Computed values

crystal	space group	theory	result
Br5Fr2INb	I4mm, tetragonal	r2SCAN+rVV10	magnetisation 0.035 T
Fe5Al2	R-3m	r²SCAN	magnetisation 1.66 T; spin polarisation at Fermi level -53 %
AsHgO6Pt	P-31c, trigonal	r²SCAN	magnetisation 0.11 T; spin polarisation at Fermi level -39 %
Ag4F9Ni2	C2/c, monoclinic	r2SCAN+U	magnetisation 0.17 T; spin polarisation at Fermi level 100 %
CdCr2O8Pa	I-4m2, tetragonal	r2SCAN+U	magnetisation 0.22 T
ZnV2Se4	I41/amd	r²SCAN	magnetisation 0.32 T; spin polarisation at Fermi level 100 %
PdSi2Y6	P-62m, hexagonal	r²SCAN	magnetisation 0.15 T; spin polarisation at Fermi level 79 %
Ca8Ga2Mg	Immm, orthorhombic	r²SCAN	magnetisation 0.020 T; spin polarisation at Fermi level 4 %
Co7Ni3	Amm2	r²SCAN	magnetisation 1.64 T; spin polarisation at Fermi level -65 %
CuO8S2Tl	P-3, trigonal	r²SCAN	magnetisation 0.14 T
TlMnTeO6	P312	r²SCAN	magnetisation 0.23 T; spin polarisation at Fermi level 11 %
O24P6Sb3V	R3, rhombohedral	r2SCAN+U	magnetisation 0.052 T
La4NSbSi	Cmcm, orthorhombic	r2SCAN+rVV10	magnetisation 0.074 T; spin polarisation at Fermi level 43 %
USnSe3	P21/m	r2SCAN+rVV10	magnetisation 0.17 T
Cl12Mg5Mn	C2/m, monoclinic	r2SCAN+U+rVV10	magnetisation 0.15 T
CsF6K2Pd	P21/c, monoclinic	r²SCAN	magnetisation 0.061 T